DFT results

amorphous indium gallium zinc oxide with an atomic ratio of In:Ga:Zn = 1:4:1, Ga atom (bonded to 4 O; 2.73 Å from the defect) at interstitial H (charge -1; as a hydroxyl; nearest metals In at 2.4 Å, Ga at 2.5 Å, Ga at 2.7 Å, In at 2.8 Å and In at 2.8 Å)
functional: LAK on r2SCAN geometries
remark: such values missed their lab check; a learned potential made the glass; metals trap two of the electrons, and in HSE06 such forms are almost never as stable as charge +1; includes a lasting rearrangement of the glass
quadrupole coupling C_Q of ⁷¹Ga: -8.5 MHz

amorphous oxide of In and Ga in the atomic ratio 1:5, Ga atom (bonded to 5 O; 3.81 Å from the defect) at an O vacancy holding one H (charge -1; as H on metal; the missing O was bonded to 3 Ga; nearest metals Ga at 1.4 Å, Ga at 1.9 Å, Ga at 2.0 Å, Ga at 3.2 Å and Ga at 3.5 Å)
functional: HSE06 on r2SCAN geometries
remark: such values missed their lab check; a learned potential made the glass; metals trap two of the electrons, and in HSE06 such forms are almost never as stable as charge +1
quadrupole coupling C_Q of ⁷¹Ga: 18.9 MHz

amorphous indium gallium zinc oxide with an atomic ratio of In:Ga:Zn = 1:1:4, Ga atom (bonded to 4 O at 1.84 to 1.87 Å), defect-free, quenched sample 5
functional: r2SCAN with semicore states
remark: such values missed their lab check; a learned potential made the glass; the sign means little, as η is near 1
quadrupole coupling C_Q of ⁷¹Ga: 5.4 MHz

amorphous oxide of Ga and Zn in the atomic ratio 2:1, Ga atom (bonded to 4 O; 3.19 Å from the defect) at an O vacancy (charge +2; the missing O was bonded to 3 Ga; nearest metals Ga at 1.9 Å, Ga at 1.9 Å, Ga at 2.1 Å, Ga at 3.2 Å and Zn at 3.5 Å)
functional: HSE06 on r2SCAN geometries
remark: such values missed their lab check; a learned potential made the glass; includes a lasting rearrangement of the glass
quadrupole coupling C_Q of ⁷¹Ga: 20.0 MHz